DFT results

PBEsol run on Pd2Au4InSn7 (#1) finished: average distance from In to its 5 nearest neighbors = 2.830 Å
HSE06 run on Ba2In2O5 (C2/m) finished: average distance from In to its 5 nearest neighbors = 2.140 Å